DFT results

Crystal & Space group & Case & Method & Remark & Result \\
\hline
monoclinic hafnium oxide & P2$_1$/c & lithium interstitial next to a carbon-for-oxygen substitution, charge 0, spin 1/2, on the O site with 4 Hf at a mean 2.20 Å, about C1 symmetry, nucleus: O with 4 Hf at 2.16 to 2.28 Å, 2.64 Å from the atom with the most spin & HSE06 & the sign means little, as η is near 1 & ¹⁷O quadrupole coupling constant 0.44 MHz; η$_{EFG}$ 0.91 \\
theta-alumina & - & hydrogen interstitial next to a gallium-for-aluminum substitution, charge 0, spin 1/2, on the Al site with 4 O at a mean 1.77 Å, about C1 symmetry, nucleus: O with 1 Ga at 1.89 Å and 3 Al at 1.93 to 1.98 Å, 2.28 Å from the atom with the most spin & r2SCAN on HSE06 geometries & this charge is never the stable one & ¹⁷O quadrupole coupling constant -2.23 MHz; local spin population from Voronoi analysis 0.037 electrons \\